{"compound": "Mg₄O₅Zn", "space_group": "#87", "system": "under biaxial strain of +0.5% in the (100) plane", "method": "rigid-ion Morse (force field)", "E_strain [meV per atom]": 0.484, "mean in-plane normal stress in the tension-positive convention [GPa]": 1.626}
{"compound": "CCdN₂", "space_group": "#166", "system": "[1-100] axis strained uniaxially by +1.5%", "method": "PET-OMat-S (machine-learned potential)", "E_strain [meV per atom]": 0.723, "uniaxial stress σ (positive in tension) [GPa]": 1.109}
{"compound": "TaAu5", "space_group": "C2/m", "system": "+1.5% biaxial strain in the (001) plane", "method": "CHGNet 0.3.0 (machine-learned potential)", "remark": "doubtful: it relaxed to a cell whose proportions differ from the given one's by over 8%", "E_strain [meV per atom]": 1.831, "mean in-plane normal stress in the tension-positive convention [GPa]": 0.938}
{"compound": "chalcopyrite ZnGeP2", "space_group": "I-42d", "system": "+1.2% biaxial strain in the (001) plane", "method": "DFT (PBEsol)", "E_strain [meV per atom]": 1.974, "mean in-plane normal stress in the tension-positive convention [GPa]": 1.539}
{"compound": "GaIn₂N₆Sc₃", "space_group": "#156", "system": "shear strain of +2.25% between the [1-100] and [0001] directions", "method": "r2SCAN meta-GGA", "E_strain [meV per atom]": 1.221, "shear stress τ [GPa]": 1.216}
{"compound": "O₃S", "space_group": "#14", "system": "under biaxial strain of +2% in the (010) plane", "method": "r²SCAN+rVV10", "E_strain [meV per atom]": 0.903, "mean in-plane normal stress in the tension-positive convention [GPa]": 0.516}
{"compound": "NaLiCuPS4", "space_group": "I-4", "system": "+0.8% biaxial strain in the (001) plane", "method": "DFT (PBEsol)", "E_strain [meV per atom]": 0.298, "mean in-plane normal stress in the tension-positive convention [GPa]": 0.311}
{"compound": "AlB₆N₄P₃", "space_group": "#160", "system": "under biaxial strain of -1.5% in the (0001) plane", "method": "MACE-MPA-0 (machine-learned potential)", "E_strain [meV per atom]": 5.810, "mean in-plane normal stress in the tension-positive convention [GPa]": -6.949}
{"compound": "AlAs₂Ga", "space_group": "#156", "system": "(0001) biaxial strain, ε∥ = +1.5%, ε⊥ = 0", "method": "r2SCAN meta-GGA", "E_strain [meV per atom]": 5.650, "mean in-plane normal stress in the tension-positive convention [GPa]": 2.627}
{"compound": "CdMg₄O₆Zn", "space_group": "#164", "system": "[0001] axis strained uniaxially by -1.6%", "method": "DFT (PBEsol)", "E_strain [meV per atom]": 2.307, "uniaxial stress σ (positive in tension) [GPa]": -4.369}
{"compound": "Cu₂O", "space_group": "#224", "system": "shear strain of +3% between the [110] and [001] directions", "method": "DFT (PBEsol)", "E_strain [meV per atom]": 0.151, "shear stress τ [GPa]": 0.132}
{"compound": "Cd₂O₅Zn₃", "space_group": "#8", "system": "[100] axis strained uniaxially by +2.4%", "method": "r2SCAN meta-GGA", "E_strain [meV per atom]": 2.826, "uniaxial stress σ (positive in tension) [GPa]": 2.878}
{"compound": "F₆InNaRb₂", "space_group": "#87", "system": "under biaxial strain of +2.4% in the (110) plane", "method": "DFT (PBEsol)", "E_strain [meV per atom]": 4.319, "mean in-plane normal stress in the tension-positive convention [GPa]": 1.657}
{"compound": "AlCs₂ScTe₄", "space_group": "#5", "system": "under biaxial strain of +2% in the (001) plane", "method": "r2SCAN meta-GGA", "E_strain [meV per atom]": 2.213, "mean in-plane normal stress in the tension-positive convention [GPa]": 0.383}
{"compound": "SnSb2Te4", "space_group": "R-3m", "system": "-1.2% biaxial strain in the (0001) plane", "method": "BEEF-vdW", "E_strain [meV per atom]": 1.932, "mean in-plane normal stress in the tension-positive convention [GPa]": -0.758}
{"compound": "wurtzite BeSe", "system": "under biaxial strain of -1.5% in the (11-20) plane", "method": "GFN1-xTB (tight binding)", "E_strain [meV per atom]": 5.250, "mean in-plane normal stress in the tension-positive convention [GPa]": -3.361}
{"compound": "GaN₂Sc", "space_group": "#166", "system": "under uniaxial strain of +2.4% in the [11-20] direction, other dimensions fixed", "method": "r2SCAN meta-GGA", "E_strain [meV per atom]": 7.583, "uniaxial stress σ (positive in tension) [GPa]": 9.802}
{"compound": "L10 FePt", "system": "[100] axis strained uniaxially by +1%", "method": "PET-OMat-S (machine-learned potential)", "E_strain [meV per atom]": 1.030, "uniaxial stress σ (positive in tension) [GPa]": 2.305}
{"compound": "cadmoselite (CdSe)", "system": "under uniaxial strain of +1.5% in the [11-20] direction, other dimensions fixed", "method": "DFT-LDA", "E_strain [meV per atom]": 1.486, "uniaxial stress σ (positive in tension) [GPa]": 1.143}
{"compound": "beta-Ga₂O₃", "system": "under biaxial strain of +1.5% in the (010) plane", "method": "GFN1-xTB (tight binding)", "E_strain [meV per atom]": 3.719, "mean in-plane normal stress in the tension-positive convention [GPa]": 3.469}
{"compound": "AlGaHgS₃Se", "space_group": "#1", "system": "under biaxial strain of -1% in the (010) plane", "method": "r2SCAN meta-GGA", "E_strain [meV per atom]": 1.190, "mean in-plane normal stress in the tension-positive convention [GPa]": -0.815}
{"compound": "Ruddlesden-Popper Sr3Fe2O6", "space_group": "I4/mmm", "system": "+1.5% shear strain between [001] and [110]", "method": "PET-OMat-S (machine-learned potential)", "remark": "not the ground state", "E_strain [meV per atom]": 0.533, "shear stress τ [GPa]": 0.783}
{"compound": "Cd₄SSe₂Te", "space_group": "#160", "system": "under biaxial strain of +2% in the (10-10) plane", "method": "r²SCAN+SOC", "E_strain [meV per atom]": 5.073, "mean in-plane normal stress in the tension-positive convention [GPa]": 1.379}
{"compound": "Hf₂O₈TiZr", "space_group": "#35", "system": "under biaxial strain of +1.2% in the (001) plane", "method": "r²SCAN+rVV10", "E_strain [meV per atom]": 4.066, "mean in-plane normal stress in the tension-positive convention [GPa]": 4.449}
{"compound": "Fe2Al3Ga", "space_group": "C2", "system": "-1% biaxial strain in the (001) plane", "method": "CHGNet 0.3.0 (machine-learned potential)", "E_strain [meV per atom]": 1.815, "mean in-plane normal stress in the tension-positive convention [GPa]": -2.170}
{"compound": "KBe2BO3F2", "space_group": "R32", "system": "-2.25% biaxial strain in the (10-10) plane", "method": "rMS-RPBEl", "E_strain [meV per atom]": 5.725, "mean in-plane normal stress in the tension-positive convention [GPa]": -2.818}
{"compound": "AsIn₄PSb₂", "space_group": "#25", "system": "under biaxial strain of -0.5% in the (001) plane", "method": "r2SCAN meta-GGA", "E_strain [meV per atom]": 0.363, "mean in-plane normal stress in the tension-positive convention [GPa]": -0.372}
{"compound": "HNTi", "space_group": "#216", "system": "shear strain of +3% between the [001] and [110] directions", "method": "TPSS", "E_strain [meV per atom]": 0.184, "shear stress τ [GPa]": 0.599}
{"compound": "Cu₃Ni₃Sn₂", "space_group": "#69", "system": "under biaxial strain of +3% in the (100) plane", "method": "PET-OMat-S (machine-learned potential)", "E_strain [meV per atom]": 7.234, "mean in-plane normal stress in the tension-positive convention [GPa]": 2.818}
{"compound": "rutile-type ZrO2", "space_group": "P42/mnm", "system": "+3% biaxial strain in the (001) plane, other dimensions held", "method": "rigid-ion Morse (force field)", "E_strain [meV per atom]": 38.24, "mean in-plane normal stress in the tension-positive convention [GPa]": 14.77}
{"compound": "fluorite-type Cl₂Sr", "system": "under biaxial strain of -1.2% in the (111) plane", "method": "r2SCAN meta-GGA", "E_strain [meV per atom]": 1.343, "mean in-plane normal stress in the tension-positive convention [GPa]": -0.537}
{"compound": "Ca₅Se₄Te", "space_group": "#87", "system": "under biaxial strain of -2% in the (001) plane", "method": "WC", "E_strain [meV per atom]": 9.055, "mean in-plane normal stress in the tension-positive convention [GPa]": -2.828}